Computed values

Fe$_2$Th (Fd-3m), $\mathrm{Hf_{Th}}$, 12.5% Hf-doped by DFT-r2SCAN -> density of states N(E) averaged over approximately E$_F$ ± 0.4 eV 1.084 states/eV per atom, spin polarization near the Fermi level -26.61 %, total spin moment m$_s$ of the cell 29.98 Bohr magnetons, maximum local spin moment 2.509 Bohr magnetons
AlB2-type hafnium diboride (P6/mmm), $\mathrm{O_{B}}$, substituted fraction x = 1/16 by DFT-r2SCAN -> density of states N(E) averaged over approximately E$_F$ ± 0.4 eV 0.158 states/eV per atom
C14 Co$_2$Ta (P6$_3$/mmc), $\mathrm{Fe_{Co}}$ (site 2 of 2), 12.5% Fe-doped by DFT-PBEsol -> density of states N(E) averaged over approximately E$_F$ ± 0.4 eV 1.332 states/eV per atom, spin polarization near the Fermi level -2.45 %, maximum local spin moment 1.010 Bohr magnetons
Ba$_5$Ge$_3$ (P4/ncc) by SCAN (remark: doubtful: the average over energy may be far from the value at the Fermi level itself, and can even change the other way) -> density of states N(E) averaged over approximately E$_F$ ± 0.4 eV 0.487 states/eV per atom
Ba2ZrNbO6 (P4/mmm), neutral O vacancy (next to 1 Nb and 1 Zr), 30-atom cell by DFT-r2SCAN -> density of states N(E) averaged over approximately E$_F$ ± 0.4 eV 0.271 states/eV per atom
ordered Sn$_{0.5}$Ge$_{0.25}$Si$_{0.25}$ (R3m) by DFT (LDA) -> density of states N(E) averaged over approximately E$_F$ ± 0.4 eV 0.196 states/eV per atom
Hg$_2$CoHf$_3$Y$_3$ (Amm2), neutral $\mathrm{Y_{Hf}}$ (next to 2 Co), 27-atom supercell by DFT-PBEsol -> density of states N(E) averaged over approximately E$_F$ ± 0.4 eV 1.125 states/eV per atom
orthorhombic nickel monogermanide (010), 5.2 Å thick layer by DFT-PBE -> density of states N(E) averaged over approximately E$_F$ ± 0.4 eV 0.574 states/eV per atom
Ga$_4$PtRhLi$_2$ (R-3m) by vdW-DF2 -> density of states N(E) averaged over approximately E$_F$ ± 0.4 eV 0.317 states/eV per atom
BiGaFe$_6$ (P-6m2) by DFT-PBEsol -> density of states N(E) averaged over approximately E$_F$ ± 0.4 eV 0.783 states/eV per atom, spin polarization near the Fermi level -18.04 %, maximum local spin moment 2.275 Bohr magnetons
Sn$_6$C$_5$Ge (P3m1) by DFT-PBEsol -> density of states N(E) averaged over approximately E$_F$ ± 0.4 eV 0.159 states/eV per atom
Ta$_3$Se$_3$S (Cm) by DFT-r2SCAN -> density of states N(E) averaged over approximately E$_F$ ± 0.4 eV 0.435 states/eV per atom
NbTaTiC$_3$ (P-3m1), $\mathrm{Sc_{Ta}}$ (site 2 of 2), 25% Sc-doped by DFT-PBEsol -> density of states N(E) averaged over approximately E$_F$ ± 0.4 eV 0.289 states/eV per atom
GeSi$_6$C$_6$Sn (Cm), neutral $\mathrm{C_{Si}}$ (site 2 of 6), 42-atom supercell by DFT-r2SCAN -> density of states N(E) averaged over approximately E$_F$ ± 0.4 eV 0.096 states/eV per atom
NiCoB (Ima2), $\mathrm{Mn_{Co}}$, 12.5% Mn-doped by DFT (LDA) -> density of states N(E) averaged over approximately E$_F$ ± 0.4 eV 1.013 states/eV per atom, spin polarization near the Fermi level -17.23 %, total spin moment m$_s$ of the cell 5.843 Bohr magnetons, maximum local spin moment 2.427 Bohr magnetons
Cd$_3$Ir$_3$Th$_2$La (Amm2) by DFT-r2SCAN -> density of states N(E) averaged over approximately E$_F$ ± 0.4 eV 0.622 states/eV per atom, energy relative to the composition-weighted average of ThIrCd and LaIrCd in their P-62m forms -11.70 meV atom⁻¹